Simulation summary

At the DFT-LDA level, a (100)-oriented surface of LaSe2 (#71) (8.6 Å thick film) shows a VBM depth below vacuum of 4.83 eV.
According to HSE06+D3, a two-dimensional structure of C3N2H4I (#12) (2 layers thick) has a VBM depth below vacuum of 6.18 eV.
According to r²SCAN, HfTi2SiC4 (#156) has a mh* (harmonic average over directions) of 1.179 m_0.
According to r²SCAN, a neutral vacant Mg site in MgLaAu4Zn2 (#166) (32 atoms/cell) has a mean radial displacement of the defect's first coordination shell (positive outward) of -0.142 Å and a maximum displacement of a host atom from its unrelaxed position of 0.277 Å.
At the r²SCAN level, a (110)-oriented surface of Fe3Co2Pd (#123) (7.7 Å thick film) shows an average distance from each atom to its closest neighbor of 2.438 Å, a geometric slab thickness excluding atomic radii of 5.980 Å and a smallest interatomic separation of 2.369 Å.
According to B1WC, Ni substituting for Li in Li2CuAsS4 (I-42m) (1 in 8) has a net spin magnetic moment per cell of 1 μ_B.
At the r²SCAN level, a (001)-oriented surface of CaLa4N4 (#87) (7.9 Å thick film) shows an average distance from each atom to its closest neighbor of 2.428 Å, a geometric slab thickness excluding atomic radii of 5.311 Å and a smallest interatomic separation of 2.352 Å.
According to HSE, the neutral O self-interstitial in FeBiO4 (#65) (24-atom supercell, referenced to the pure elements) (remark: doubtful: it includes the strain energy of another functional's geometry) has an energy of formation of 4.26 eV.